Calculated properties

Sr₆Bi₃IBr₂ (No. 12), under biaxial strain of +4.5% in the (001) plane
functional: r2SCAN
V/N: 40.7 Å³ per atom

Rb₂HSeI (No. 11)
functional: r2SCAN
hole conductivity effective mass (directional harmonic mean): 1.794 m_e

CuAgZnIn (No. 216)
functional: r2SCAN
ρ: 9.034 g/cm3
⟨dNN⟩: 2.758 angstrom
lattice parameter a: 6.370 angstrom
average nearest-neighbor distance at the 8-coordinate Cu site: 2.758 angstrom

half-Heusler TaIrGe
functional: MS2
remark: doubtful: it includes the strain energy of another functional's geometry
E_form: -0.59 eV per atom

K₂PbSe₂ (No. 164)
functional: PET-OMAD-S (machine-learned potential)
V/N: 32.1 Å³ per atom

NaScGeO₄ (No. 82)
functional: RPA@r2SCAN
E_form: -2.50 eV per atom

YMn2Ge2 (I4/mmm)
functional: PET-OMat-S (machine-learned potential)
lowest zone-center optical phonon frequency (negative if imaginary): 134.0 cm^-1

ordered Mg₀.₇₅Cd₀.₂₅S (No. 215)
functional: HSEsol
theoretical smallest direct gap: 3.726 eV

dihafnium silicide (Hf₂Si) (No. 140), under biaxial strain of +2.4% in the (001) plane
functional: PET-OMAD-S (machine-learned potential)
total energy per atom referenced to zero strain: 15.31 meV/atom
average in-plane stress (σxx + σyy)/2 (tensile > 0): 5.500 GPa

ordered Sc₀.₅Al₀.₅N (No. 160), under biaxial strain of -1% in the (112̄0) plane
functional: HSE06
theoretical bandgap energy: 4.15 eV

Cs₂AgI (No. 160)
functional: MACE-MPA-0 (machine-learned potential)
bulk elastic modulus: 7 GPa

TaRuRhNi (No. 47)
functional: HISS
theoretical bandgap energy: 0.00 eV

Ag₂CdHfS₂Te₂ (No. 42)
functional: HSE06
lowest zone-center optical phonon frequency (negative if imaginary): 33.66 cm^-1

H-phase Ti₂AlC
functional: PBEsol
E_form: -0.77 eV per atom

Zr₂PdSi₂ (No. 71)
functional: HSE06
DOS within ~0.2 eV of EF: 0.447 states/eV per atom
isotropic shear modulus μ (Hill approximation): 101.9 GPa
E_Hill: 253.0 GPa
ν (Hill average): 0.242
longitudinal acoustic velocity (polycrystalline average): 6.637 km s⁻¹
aggregate shear-wave velocity VS: 3.873 km s⁻¹

Na2Se (Fdd2)
functional: PBEsol+D3
theoretical smallest direct gap: 1.773 eV